VCr2 (I4/mmm, no. 139) by DFT (PBEsol) => density of states within about 0.2 eV of the Fermi level 0.491 states/eV per atom, mean Fermi velocity 5.505 10⁵ m/s
ZrS, (100) slab, about 9 Å thick, with Se for the outermost S by hybrid DFT (HSE06) => density of states within about 0.2 eV of the Fermi level 0.528 states/eV per atom
PdHg (001) (P2_13, no. 198), 10.4 Å film by r²SCAN+D3(BJ)-ATM+SOC => density of states within about 0.2 eV of the Fermi level 0.301 states/eV per atom
TiTa (P4/mmm, no. 123) by DFT (PBEsol) => density of states within about 0.2 eV of the Fermi level 1.716 states/eV per atom
TiVMo2N4 (P-6m2, no. 187) by DFT (r2SCAN) => density of states within about 0.2 eV of the Fermi level 0.402 states/eV per atom
CdSnZn2Te4 (100) (C2/m, no. 12), 20.5 Å film by DFT (r2SCAN) => density of states within about 0.2 eV of the Fermi level 0.127 states/eV per atom
Y2ScAu (100) (Imm2, no. 44), 10.7 Å film by DFT (PBEsol) => density of states within about 0.2 eV of the Fermi level 1.208 states/eV per atom
BaAuNiSn2 (100) (P4/nmm, no. 129), 4.7 Å film by HISS+SOC (remark: doubtful) => density of states within about 0.2 eV of the Fermi level 0.317 states/eV per atom
C14 YRu2 (10-10), 9.0 Å film by hybrid DFT (HSE06) => density of states within about 0.2 eV of the Fermi level 0.652 states/eV per atom
RuRh5Al6 (Immm), (001) surface, 12.6 Å film by DFT (PBEsol) => density of states within about 0.2 eV of the Fermi level 0.353 states/eV per atom
SnTe3 (110) (P4/mmm, no. 123), 18.9 Å film by r²SCAN+rVV10 => density of states within about 0.2 eV of the Fermi level 0.399 states/eV per atom
ZrIrAs (100) (Imm2, no. 44), 4.1 Å film by DFT (r2SCAN) => density of states within about 0.2 eV of the Fermi level 0.808 states/eV per atom
BaZnAl3, (100) slab, about 13 Å thick by DFT (PBEsol) (remark: doubtful) => density of states within about 0.2 eV of the Fermi level 0.464 states/eV per atom
CaNbO3 (Pnma), (100) surface, 11.3 Å film by MS-PBEl => density of states within about 0.2 eV of the Fermi level 0.416 states/eV per atom
Zr2MoAu (P4/mmm) by optB88-vdW => density of states within about 0.2 eV of the Fermi level 0.789 states/eV per atom, mean Fermi velocity 3.938 10⁵ m/s
BaHg2 (Imma) by r²SCAN+D3(BJ)+SOC => density of states within about 0.2 eV of the Fermi level 0.658 states/eV per atom